Compound; Space group; System; Theory; Remark; Result
Al(CH3CH(CH2)CH3)3* → Al(CH3CH(CH2)CH3)2* + CH3CH(CH2)CH3* on the mixed Al/Ni-terminated (110) surface of NiAl with 6.1 Cl/nm² preadsorbed; -; surface cell area 1.64 nm²; harmonic transition-state theory on RPBE//rev-vdW-DF2; "the saddle has no imaginary mode on a rigid slab; the layer rearranges into a higher form than its reference, and a lower one may exist; the search may have missed a lower arrangement of the layer; the saddle is mainly another motion than the bond's breaking; may be too fast, as any rise to the separated fragments isn't counted"; log10 of the reactive sticking coefficient at 300 °C, neglecting site blocking by the layer -23.6
formation of 2 N* from surface-bound N2 on the (10-15) facet of Ru with NH already adsorbed at an areal density of 8.9 nm⁻²; -; surface cell area 1.35 nm²; harmonic transition-state theory on RPBE//rev-vdW-DF2; the barrier may be too high, as the path starts above the reactants' lowest state; log10 of the reactive sticking coefficient at 300 °C, neglecting site blocking by the layer -21.3
beta-silicon nitride; -; defect pair of Si-site Hf and a missing N atom, charge-state-specific ground-state geometry; r2SCAN; not checked against measurements; "relaxation volume at charge -1, Fermi level at the top of the valence band 8.7 Å^3; relaxation volume ΔV_rel of the -1 charge state, Fermi energy at the conduction band edge 6.4 Å^3; linear strain dependence of the formation energy under in-plane biaxial tension on (001), defect charge -1, Fermi level pinned at the valence band edge -231 meV/%; strain sensitivity of the defect formation energy under [100] uniaxial tensile stress, signed minimum over orientations (q = -1, Fermi level at VBM) -125 meV/%; strain coefficient of the formation energy (tension positive) for uniaxial loading along [100] with free lateral relaxation, most positive over orientations, charge -1, Fermi level at E_V -33 meV/%"
strontium-doped Hf0.5Zr0.5O2 in the polar Pca2_1 phase, Sr on 3.12% of cation sites with compensating V_O on 1.56% of O sites; -; (111) film, +3% biaxial strain, Zr16Hf15SrO63 SQS cell, homogeneous polarization switching with polar and spacer layers interchanged; r2SCAN+rVV10; "this method missed its lab check; real films switch at far lower fields"; "intrinsic coercive field from the maximum slope of the switching path, forward 10.9 MV/cm; theoretical intrinsic coercivity from the steepest slope of the polarization-reversal path, backward 10.3 MV/cm"
gaseous SeH(NHtBu)⁻; -; doublet, in loosely held pieces, anion of: (tert-butylamido)hydridoselenium; ωB97X-D3(BJ); -; "minimum interatomic separation between Se and H 1.471 Å; distance between the selenium and nitrogen atoms 3.714 Å"
product complex (PC) of the gas-phase ligand-exchange reaction VCl4 + Al(N(CH3)2)3 ⟶ V(N(CH3)2)Cl3 + Al(N(CH3)2)2Cl; -; spin doublet; ωB97X-D3(BJ); -; "r(V–Cl) of the scissile bond 4.04 Å; V-Cl MBO (bond broken on reaction) 0.00; r(Al–N) of the scissile bond 3.51 Å; Al-N MBO (bond broken on reaction) 0.00; d(V–N) for the bond formed by the reaction 1.78 Å; MBO of the V–N bond that forms in the reaction 1.33"
m-zirconium dioxide; -; defect pair of O-site C and O-site C, charge -1, spin 1/2, on the O site with 4 Zr at a mean 2.21 Å and the O site with 3 Zr at a mean 2.09 Å, about C1 symmetry, nucleus: Zr with 6 O at 2.03 to 2.51 Å and 1 C at 2.26 Å, 2.26 Å from the atom with the most spin; r2SCAN on HSE06 geometries; "hardly checked against measurements for such a metal; this charge is never the stable one; much of the isotropic part may be the PAW potential's error; the isotropic part is numerically unsure by about 3 MHz; the orbital term is left out, and may be large; the isotropic part lacks core polarization; in a test radical the isotropic part was over 25% off the all-electron value"; isotropic hyperfine parameter a for zirconium-91 25.8 MHz
reaction acac* → CH3C(O)CHC(CH2)O* + H* on Al/Cu-terminated θ-CuAl2(101); -; acac: acetylacetonate; r2SCAN+rVV10//rev-vdW-DF2; not checked against measurements; ΔE_rxn (species adsorbed separately) 0.02 eV
*NH3 → *NH2 + *H on CH2CHCH2*-precovered Ir(111), 2.9 CH2CHCH2* nm⁻²; -; surface cell area 1.03 nm²; RPBE//rev-vdW-DF2; the reactant is unbound in this method, so this means little; activation energy from the adsorbed reactant 1.06 eV
the reaction IrF6* → IrF5* + F* on Al/Ir-terminated IrAl(110) precovered with 3.9 C2H5 per nm²; -; 1.02 nm² cell; optB88-vdW//rev-vdW-DF2; the same calculation in rev-vdW-DF2 missed its lab check on clean surfaces' barriers; "activation energy from the adsorbed reactant 0.04 eV; E_TS − E(gas-phase reactant) -5.07 eV"
cuprite (copper(I) oxide); -; defect pair of Cu-site Na and a missing Cu atom, charge -1, atom: Cu with 2 O at 1.83 to 1.86 Å, 2.9 Å from the defect; r2SCAN ΔSCF; such values missed their lab check, which had only other elements; "Cu 2p core-level binding energy shift from the defect-free crystal -0.55 eV; initial-state contribution to the Cu 2p core-level shift relative to the perfect crystal -0.55 eV; screening contribution to the Cu 2p binding-energy shift with respect to the pristine crystal 0.00 eV"
uncoated hexagonal La2O3 (0001); -; ordered monolayer of the alcohol C10H5F17O (R-OH → RO* + H*, R = 1H,1H,2H,2H-perfluorodecyl, H* on a surface anion); optB88-vdW on rev-vdW-DF2 geometries; "not checked against measurements; a small difference, which magnifies errors; at one density or more, includes a rearrangement of the surface"; "incremental reaction energy per added molecule (2.49 → 2.99 nm⁻², negative if exothermic) -3.8 eV; incremental reaction energy per added molecule (2.99 → 3.74 nm⁻², negative if exothermic) -2.8 eV"
polar orthorhombic (Pca21) HfO2 with Y on 6.25% of the cation sites and Nb on 6.25% of the cation sites; -; (001) film at 0% biaxial strain, one quasi-random Hf28Y2Nb2O64 cell, uniform polarization reversal with the polar and spacer layers swapping roles; HSE06 on r2SCAN+rVV10 geometries; not checked against measurements; polarization switching barrier 60.9 meV per formula unit
α-Al2O3 (0001) (hydroxylated, bridging OH: 15.3 nm⁻²); -; "O atom (in CH3AlClO3; bonded to 2 O; accepting an H bond from O) of the adsorbed product of the step O-AlMeCl* + O3 → O-AlCl(OOOMe)* (earlier: AlMe2Cl monomer binds at O-H and loses Me as CH4), adsorption density 0.73 nm⁻²"; r2SCAN+rVV10; the product may have lower forms; "d_min(O–O) 1.42 Å; longest O–O bond 1.47 Å; hydrogen-bond distance to the H of the donor O–H group 1.73 Å; vertical distance above the highest heavy atom of the adsorbate-free surface 2.5 Å"
NH2 adsorbed on fluorinated rutile GeO2(110), with 5.6 terminal F and 5.6 bridging F per nm²; -; coverage 0.93 per nm², intact; r2SCAN+rVV10; -; "closest-contact distance between adsorbate H and surface F atoms not bonded to each other 2.28 Å; largest Δr(N–H) upon adsorption -0.001 Å"
non-crystalline In–Ga–Zn oxide with [In]:[Ga]:[Zn] = 2:1:3; -; "O atom (bonded to 2 In and 1 Zn; 2.95 Å from the defect) at an O vacancy (charge +2; the missing O was bonded to 2 In and 1 Zn; nearest metals Zn at 2.3 Å, In at 2.3 Å, In at 2.8 Å, In at 3.1 Å and In at 3.2 Å)"; HSE06 on r2SCAN geometries; "such values missed their lab check; a learned potential made the glass"; NQCC C_Q for ¹⁷O 4.59 MHz
m-hafnia; -; defect pair of Hf-site Mg and Hf-site Ti, spin magnetic moments of 0 and 1 μB in charge states -2 and -3, respectively; HISS + one-dimensional multiphonon theory with HSE06 coupling; "the pair isn't bound at some charges; such values missed their lab check badly, and real capture can be far faster"; direct non-radiative multiphonon capture cross-section for electrons at 300 K, defect initially in charge state -2 1.9e-20 cm²
aqueous reaction with reactants SiF3(SiH2F) and H2O2 and products SiF3(OSiH2F) and H2O; -; pure water as a continuum only, non-dissociated solutes at 1 mol/L; LC-ωPBE-D3(BJ)/SMD//B3LYP-D4; checked against only a few measurements; G(products) − G(reactants) at 25 °C -563.3 kJ/mol
cubic zinc sulphide; -; defect pair of Zn-site Ag and S-site Cl, charge 0, atom: Cl with 3 Zn at 2.47 Å and 1 Ag at 2.83 Å, part of the defect; r2SCAN; -; net Bader charge on Cl in the ground state -0.64 e
pristine (010) surface of β-Ga2O3; -; ordered monolayer of the phosphonic acid C8H19O3P (R-PO(OH)2 → RPO3H* + H*, R = octyl, H* on a surface anion), molecular coverage 4.37 nm⁻², 3 per periodic cell; BEEF-vdW on rev-vdW-DF2 geometries; "this kind of calculation missed its lab check; such changes were mostly too negative; protons moved, so the layer isn't quite the equation's product"; WF shift vs. uncoated substrate (flat-band vacuum-level step) -1.06 eV
non-crystalline In–Ga–Zn oxide with [In]:[Ga]:[Zn] = 5:1:3; -; "O atom (bonded to 3 In and 1 Zn; 3.61 Å from the defect) at an O vacancy (charge +2; the missing O was bonded to 2 In and 2 Zn; nearest metals In at 2.3 Å, In at 2.5 Å, Zn at 2.5 Å, Zn at 2.7 Å and Zn at 2.8 Å)"; r2SCAN; "such values missed their lab check; a learned potential made the glass; includes a lasting rearrangement of the glass"; "NQCC C_Q for ¹⁷O 2.72 MHz; quadrupole asymmetry parameter η 0.64"
InAl3P4; P-43m; interstitial Cl, an ordered alloy; DD-RSH-CAM; "a lower state may be missing; the guest may have taken a host atom's site; a charge may not be stable; this method missed its lab check"; "(3+/+) charge transition level above the VBM 0.13 eV; (3+/+) charge transition level below the CBM 2.42 eV"
amorphous Ga-Zn oxide (Ga:Zn = 1:1); -; "Ga atom (neighbours O at 1.83, 1.86, 1.86 and 1.87 Å; nearest metal Ga at 2.91 Å; 2.4 Å from the defect) at interstitial H (charge +1; as a hydroxyl; nearest metals Ga at 2.4 Å, Zn at 2.4 Å, Ga at 2.7 Å, Ga at 2.7 Å and Zn at 2.9 Å)"; r2SCAN; "such values missed their lab check; a learned potential made the glass; includes a lasting rearrangement of the glass"; "⁷¹Ga NMR quadrupolar coupling parameter C_Q -15.0 MHz; quadrupole asymmetry parameter η 0.84"
non-crystalline In–Ga–Zn oxide with [In]:[Ga]:[Zn] = 1:3:2; -; metal atom (of those within 4 Å) whose 1s level changes most at an O vacancy (charge +2); HSE06 ΔSCF on r2SCAN geometries; "not checked against measurements; a learned potential made the glass; some sites include a lasting rearrangement of the glass"; "site-to-site variation (1σ) in the Ga 2p core-level shift across the 14 sites where the atom in question is Ga 0.23 eV; site-to-site variation (1σ) in the In 3d core-level shift across the 6 sites where the atom in question is In 0.48 eV; site-to-site variation (1σ) in the Zn 2p core-level shift across the 13 sites where the atom in question is Zn 0.56 eV"
Si0.5Ge0.5(100)-(2×1), with one H on each dimer atom; -; one impact of a neutral 25 eV Ar atom, incident along the normal, aimed at a point 0.1 Å from the highest Si atom, on a line that passes 0.50 Å from H 1.4 Å above the top and 0.10 Å from Si at the top, slab at 0 K, depths below the host's highest atom, negative above it; r2SCAN molecular dynamics; one trajectory, not a mean; "instantaneous penetration depth of the projectile at 33.4 fs -1.16 Å; instantaneous penetration depth of the projectile at 67.3 fs -0.69 Å; instantaneous penetration depth of the projectile at 143.3 fs -1.21 Å; instantaneous penetration depth of the projectile at 212.4 fs -1.87 Å; instantaneous penetration depth of the projectile at 329.6 fs -3.20 Å; instantaneous penetration depth of the projectile at 405.4 fs -4.33 Å"
MgO; Fm-3m; Hg on Mg's site, charge -1, spin 1/2, about Oh symmetry, nucleus: O with 6 Mg at 2.10 to 2.11 Å, 3.64 Å from the atom with the most spin, mean of 8 alike; r2SCAN on HSE06 geometries; -; "¹⁷O quadrupolar coupling constant C_Q -0.02 MHz; net spin within the atom's Voronoi cell 0.002 electrons"
α-cristobalite SiO2(101) with 4.9 single silanols per nm², after adding 2.5 HCl per nm²; -; one impact of a neutral 50 eV Ar atom, incident along the normal, on a line that passes 1.64 Å from O 0.3 Å below the top and 1.97 Å from H at the top, slab at 0 K, depths below the host's highest atom, negative above it; r2SCAN molecular dynamics; one trajectory, not a mean; "kinetic energy of the substrate at t = 0.8 fs 0.00 eV; kinetic energy of the substrate at t = 5 fs 0.00 eV; kinetic energy of the substrate at t = 9.2 fs 0.00 eV; kinetic energy of the substrate at t = 13.4 fs 0.00 eV; kinetic energy of the substrate at t = 17.6 fs 0.01 eV; kinetic energy of the substrate at t = 21.8 fs 0.17 eV"
anatase-structured TiO2–SnO2 ordered as a (100) superlattice; -; 2 and 2 cation planes in turn, stress-free, space group Pmna, the ideal anatase cell's axes, single domain at 0 K and fixed strain; PBEsol; the same calculation in r2SCAN+rVV10 missed its lab check; "average static dielectric constant 35.7; out-of-plane ε_s 18.9; total (electronic + ionic) dielectric constant along a 18.9; total (electronic + ionic) dielectric constant along b 70.4; static permittivity ε_c 17.7"
amorphous In-Ga-Zn oxide (In:Ga:Zn = 2:1:1); -; "O vacancy with one H 3.4 Å away (charge 0; as H on metal; the missing O was bonded to 3 In and 1 Zn; the metals nearest to the vacant site are Ga at 1.7 Å, In at 1.8 Å, In at 2.3 Å, Zn at 2.9 Å and In at 3.6 Å)"; HSE06; "not checked against measurements; a learned potential made the glass"; energy of charge state q minus the mean energy of states q−1 and q+1 (q is never stable when positive) 1.50 eV
clean CoSi2(111) (Si-Co-Si trilayer at the surface) after uptake of 16.4 Br/nm²; -; reaction 1/2 Br2(g) → Br(surface), 1.10 nm² surface cell; rev-vdW-DF2//r2SCAN+rVV10; "not checked against measurements; a rebuilt layer, which a real surface needn't reach; r2SCAN+rVV10's magnetism here may be an artefact"; "average reaction energy from zero to this coverage -1.09 eV; interval-averaged reaction energy (coverage from 12.8/nm² to the current coverage) -0.28 eV"
OsAl; Pm-3m; vacancy-mediated migration of Zn, Al-site substitutional–vacancy pair, vacancy also on the Al site; r2SCAN; in the lowest pair an atom of Os has filled the Al vacancy and left its own site empty; "Bader charge of Zn in the lowest-energy configuration 0.39 e; m_Zn, lowest-energy state 0 μB; ground-state relaxation volume -1.1 Å^3; shortest Zn–Os interatomic distance in the most stable configuration 2.59 Å; shortest Zn–Al interatomic distance in the most stable configuration 2.91 Å"
hydroxylated bixbyite In2O3(111), with 3.4 bridging OH per nm²; -; "C atom (in C2H6GaO; bonded to 2 H, C and Ga) of the adsorbed product of the step O-GaEt2* + H2O → O-GaEt(OH)* + C2H6 (earlier: GaEt3 binds at O-H and loses Et as C2H6), coverage 0.56 per nm²"; r2SCAN ΔSCF on r2SCAN+rVV10 geometries; "not checked against measurements; the product may have lower forms"; "core-level C 1s binding-energy shift relative to C bonded to 2 H, C and Ga in gaseous GaEt3 -1.07 eV; initial-state C 1s core-level binding-energy shift relative to C bonded to 2 H, C and Ga in GaEt3(g) -0.21 eV; final-state (screening) part of the C 1s shift (relative to C bonded to 2 H, C and Ga in gaseous GaEt3) -0.86 eV"